{"compound": "diffusion of the interstitial N along the (113) twin boundary in C54 TiSi2", "system": "with a the shortest axis and c the longest", "method": "r2SCAN", "remark": "not checked against measurements", "migration barrier along [1-10] [eV]": 2.05, "activation energy for in-plane migration normal to [1-10] [eV]": 2.06, "excess migration barrier over bulk for the easiest direction [eV]": 1.12, "migration barrier in the easiest direction minus the bulk's, plus the segregation energy [eV]": -0.72}
{"compound": "gaseous Ru(C2Me2)(CO)4", "system": "name: (2-butyne)tetracarbonylruthenium", "method": "binary-encounter-Bethe (BEB) theory on G0W0 levels//ωB97X-D3(BJ)", "remark": "not checked against measurements", "total EI cross section (70 eV) [Å²]": 28.6, "total EI cross section (100 eV) [Å²]": 28.4, "total EI cross section (200 eV) [Å²]": 23.4, "total EI cross section (500 eV) [Å²]": 14.1, "total EI cross section (1000 eV) [Å²]": 8.67}
{"compound": "bixbyite indium(III) oxide", "space_group": "No. 206", "system": "rhenium on the indium site (ReIn), charge +4, on the In site with 6 O at 2.13 to 2.23 Å, atom: In with 6 O at 2.11 to 2.48 Å, 3.5 Å from the defect", "method": "PBEsol ΔSCF on r2SCAN geometries", "remark": "such values missed their lab check, which had only other elements", "In 3d core-level shift relative to the same site in the perfect crystal [eV]": 1.48, "In 3d BE shift referenced to the mean over In sites in the pristine host [eV]": 1.45}
{"compound": "bimolecular gas-phase exchange BBr3 + Al(C2H5)3 → BBr2CH2CH3 + Al(C2H5)2Br", "method": "transition-state theory with Eckart tunneling on r2SCAN-D4//ωB97X-D3(BJ)", "remark": "not checked against measurements; overstated, as the saddle lies below the reactants", "log10(k∞/cm³ molecule⁻¹ s⁻¹) at 100 °C": -15.6, "log10(k∞/cm³ molecule⁻¹ s⁻¹) at 200 °C": -15.6, "log10(k∞/cm³ molecule⁻¹ s⁻¹) at 300 °C": -15.6, "log10(k∞/cm³ molecule⁻¹ s⁻¹) at 400 °C": -15.5}
{"compound": "Mg diffusion along the Σ5 (310)[001] symmetric tilt grain boundary in fcc Rh", "method": "PBEsol", "remark": "the same calculation in r2SCAN missed its lab check", "solute segregation energy from the preferred site in bulk rhodium (negative for binding) [eV]": -0.58}
{"compound": "fully OH-capped 4H-SiC(0001) surface, one OH per topmost Si", "system": "ordered monolayer of the silanetriol C11H27NO3Si (O-H* + R-Si(OH)3 → O-Si(OH)2R* + H2O, R = 11-aminoundecyl)", "method": "BEEF-vdW on rev-vdW-DF2 geometries", "remark": "this kind of calculation missed its lab check; on the hexagonally stacked one of this polytype's two terraces; the silanes aren't cross-linked", "surface density that minimises the energy per adsorbed molecule (3.49, 4.07 and 4.88 compared) [molecules/nm²]": 4.07}
{"compound": "H2O2 adsorbed on GaN(0001), with NH2 on three in four of the top Ga atoms and NH3 on the rest", "system": "coverage 0.95 per nm², intact", "method": "r2SCAN+rVV10", "remark": "the slab has an unscreened polarization field", "surface distortion energy [eV]": 0.14, "adsorbate contribution to the deformation energy [eV]": 0.05, "ΔE_int of the deformed adsorbate and slab [eV]": -0.71, "nonlocal dispersion contribution to the adsorption energy [eV]": -0.13, "ΔZPVE upon adsorption [eV]": 0.04, "highest adsorbate harmonic frequency [cm^-1]": 3761}
{"compound": "trinickel aluminide (Ni3Al)", "space_group": "No. 221", "system": "bound Br–vacancy pair, with the vacancy on the Ni site,, Br coordinated by 8 Ni and 4 Al", "method": "r2SCAN", "remark": "run without spin, though r2SCAN would give the crystal moments", "net Bader charge of bromine [e]": -0.67, "volume of the Br atom's Bader basin [Å3]": 16.6}
{"compound": "vanadium at the [1-10] tilt Σ3 (111) symmetric coincidence-site-lattice grain boundary in BCC Mo", "system": "one segregated atom for every 0.69 nm² of boundary", "method": "PBEsol", "remark": "only its sign in r2SCAN was checked against measurements", "ΔW_sep per solute atom (Rice-Wang), solute at the most stable site of either fracture surface, negative for embrittlement [eV]": 0.00}
{"compound": "subsurface interstitial N under the Si/Ti-terminated TiSi(210) surface", "system": "axes b < c < a, the most weakly bound atom of an adsorbed layer of 10.3 N atoms/nm² (10 per cell), with the others left on the surface, most stable site 2.15 to 4.3 Å deep", "method": "BEEF-vdW on rescaled rev-vdW-DF2 geometries", "remark": "the same calculation in rev-vdW-DF2 missed its lab check on pure metals; the layer reconstructs the surface, and other reconstructions may be lower; reference state: metastable, as a structure with one of the layer's atoms under the surface lies lower", "E_rel with respect to N_ads [eV]": 0.76}
{"compound": "O vacancy near the amorphous HfO2/amorphous SiO2 interface", "system": "depth in a-SiO2 = 0.8 Å, relative to interface 1", "method": "HISS", "remark": "one site in one model; one charge is only metastable; the same calculation in HSE06 missed its lab check", "(0/-1) charge transition level above the VBM of amorphous HfO2 [eV]": 7.67}
{"compound": "dissociation of adsorbed IrF6 into adsorbed IrF5 and F on F-precovered Ir(211) (11.0 F atoms per nm²)", "system": "1.09 nm² surface supercell", "method": "r2SCAN+rVV10//rev-vdW-DF2", "remark": "the same calculation in rev-vdW-DF2 missed its lab check on clean surfaces' barriers; the barrier may be too high, as the path starts above the reactants' lowest state; the layer rearranges into a higher form than its reference, and a lower one may exist; a lower path, on which other bonds change too, may exist", "transition-state energy referenced to the vapor-phase reactant [eV]": -0.28}
{"compound": "adsorbate-free Ag(111) surface", "system": "ordered monolayer of the carboxylic acid C12H22O2 (R-COOH → RCOO* + ½ H2, R = undec-10-enyl), surface density 4.63 molecules per nm², 1 in each cell", "method": "BEEF-vdW on rev-vdW-DF2 geometries", "remark": "this kind of calculation missed its lab check; such changes were mostly too negative", "overlayer-induced change in work function ΔW [eV]": 0.09}
{"compound": "substitutional fluorine impurity (F_O) in amorphous In-Ga-Zn-O of composition In:Ga:Zn = 2:3:1", "system": "O site, original bond lengths 1.87 Å (Ga), 2.12 Å (In), 2.14 Å (In)", "method": "HSE06 (relaxed in HSE06)", "remark": "a learned potential made the glass; not checked against measurements; one site in one model", "Fermi level, counted upwards from the conduction band minimum, at which the ion takes two electrons and parts into a neutral O vacancy and a distant ion (charge +1) [eV]": 0.28}
{"compound": "aqueous oxidation of the Si-H bond of Si-H on the dimer of a nine-atom cage cut from Si(100) and capped with H (a cluster model of silicon) by ClO⁻", "system": "3 additional H2O treated explicitly, etchant at 1 mol dm⁻³, oxidation in one elementary step as an alternative to the lowest route found", "method": "LC-ωPBE-D3(BJ)/SMD//B3LYP-D4", "remark": "this method missed its lab check; only the oxidant's O transfer was searched, and its Cl transfer may be much faster", "Gibbs free energy barrier at 25 °C (largest rise from the reactants or any preceding minimum) [kJ/mol]": 122.9}
{"compound": "Si2N2O in non-crystalline form", "system": "reaction Si-O + H2S → Si-SH + H-O of one molecule with one Si-O bond, lowest identified by screening such bonds", "method": "rev-vdW-DF2 on r2SCAN+rVV10 geometries", "remark": "the same calculation in r2SCAN+rVV10 missed its lab check on reaction energies; a learned potential made the glass; the attacked bond doesn't fully break", "reaction energy ΔE referenced to the isolated molecule and the bare glass, negative if favorable [eV]": 0.01}
{"compound": "amorphous InGaZnO_x (In/Ga/Zn molar ratio 5/1/6)", "system": "In atom (with a share of the trapped electrons; neighbours O at 2.16, 2.18 and 2.21 Å; nearest metal Zn at 3.06 Å; 2.33 Å from the defect) at an O vacancy holding two H (charge 0; as one H on metal and a hydroxyl; the missing O was bonded to 2 In and 1 Ga; nearest metals Ga at 1.9 Å, In at 2.3 Å, In at 2.5 Å, Zn at 3.2 Å and Zn at 3.8 Å)", "method": "LAK ΔSCF on r2SCAN geometries", "remark": "not checked against measurements; a learned potential made the glass; it may ionize in a larger cell", "In 3d BE shift vs. mean In BE of the defect-free film [eV]": -1.03}
{"compound": "2H-tungsten disulfide", "system": "nitrogen on the sulfur site paired with a missing sulfur atom (NS–VS), 2H polytype, at the measured lattice, charge -1, C1 symmetry, local vibrational mode: the 3rd highest of 4", "method": "r2SCAN", "fraction of the mode's kinetic energy localized on the defect's N atom": 0.94, "angle between the c axis and the displacement of the defect N atom [deg]": 77}
{"compound": "hydroxylated rutile SnO2(110) with terminal OH groups at 4.7 per nm² and bridging OH groups at 4.7 per nm²", "system": "C atom (in C2H6In; bonded to 3 H and In; one of 2 alike) of the adsorbed product of the step O-H* + InMe3 → O-InMe2* + CH4, surface concentration Γ = 0.78 nm⁻²", "method": "r2SCAN on r2SCAN+rVV10 geometries", "remark": "the product may have lower forms", "Bader charge on C in the ground state [e]": -0.43, "net Bader charge of the core-ionized carbon atom, core-hole charge included [e]": -1.23, "change in adsorbate Bader electron population from the ground state to the core-hole state (overestimates electron transfer)": 0.14, "initial-state C 1s CLS range over like atoms (max − min) [eV]": 0.11}
{"compound": "hydroxylated h-La2O3(0001) with 10.0 OH/nm²", "system": "reaction O-H* + O-AlCl2* → (O)2AlCl* + HCl (later ligand exchange; following O-H* + AlCl3 → O-AlCl2* + HCl; the grafted Al is bonded to one O and one OH of the surface), surface cell area 1.20 nm²", "method": "RPBE//r2SCAN+rVV10", "remark": "r2SCAN+rVV10 missed its lab check on barriers; the initial surface has a lower form; the products lie above the transition state; the saddle covers only part of the step", "activation energy barrier (Ea) [eV]": 0.31}
{"compound": "monolayer of NbOCl2 isostructural with NbOI2", "system": "ε = +4% along the halide-bridged direction, metal-oxygen chain axis held fixed, relaxed from a polar initial structure", "method": "r2SCAN+rVV10", "remark": "this method missed its lab check", "polar displacement of the metal atoms along the metal–oxygen chains [Å]": 0.114}
{"compound": "OH-terminated amorphous SiO2 (4.1 OH nm⁻²)", "system": "reaction O-SiH2Me* + H2O → O-SiHMe(OH)* + H2 (co-reactant's ligand exchange; following O-H* + SiH3Me → O-SiH2Me* + H2; the grafted Si is bonded to one O of the surface), 1.45 nm² surface cell", "method": "HSE06-D3(BJ)//r2SCAN+rVV10 with a ωB97M-V cluster correction", "remark": "not checked against measurements; one patch of a glass that a learned potential made", "ΔE_ads of the pre-reaction complex (negative when bound) [eV]": -0.61, "final-state energy with the by-product desorbed, referenced to the isolated reactants [eV]": -1.21, "reaction energy from isolated reactants to adsorbed products (before desorption) [eV]": -1.24, "desorption energy of the gas-phase product [eV]": 0.04}
{"compound": "amorphous In-Ga-Zn oxide (In:Ga:Zn = 2:1:3)", "system": "Zn atom (bonded to 4 O; 3.23 Å from the defect) at an O vacancy holding one H (charge -1; as H on metal; the missing O was bonded to 1 In and 2 Zn; nearest metals Zn at 1.2 Å, In at 1.8 Å, Zn at 2.0 Å, Zn at 3.2 Å and Zn at 3.3 Å)", "method": "HSE06 on r2SCAN geometries", "remark": "such values missed their lab check; a learned potential made the glass; it may ionize in a larger cell; metals trap two of the electrons, and in HSE06 such forms are almost never as stable as charge +1; the sign means little, as η is near 1", "⁶⁷Zn quadrupole coupling constant (C_Q) [MHz]": 11.0}
{"compound": "rhombohedral perovskite LAO", "system": "strontium on the lanthanum site (SrLa), most favourable atomic arrangement for each defect charge", "method": "HSE06", "remark": "not checked against measurements", "transition level ε(+/0) measured from the VBM [eV]": 0.10}